[r2SCAN+rVV10] C9H25NOPbSi2 (P-1): shear modulus = 3.7 GPa, Young modulus = 9.7 GPa, Poisson's coefficient ν = 0.31, volumetric mass density = 1.87 g cm⁻³, bulk modulus B = 8.4 GPa, universal anisotropy factor A_U = 2.1
[DFT (r2SCAN)] CaLaSn₂ (#38): shear modulus = 29.4 GPa, Young modulus = 74.0 GPa, Poisson's coefficient ν = 0.26, volumetric mass density = 5.53 g cm⁻³, bulk modulus B = 51.2 GPa, universal anisotropy factor A_U = 0.64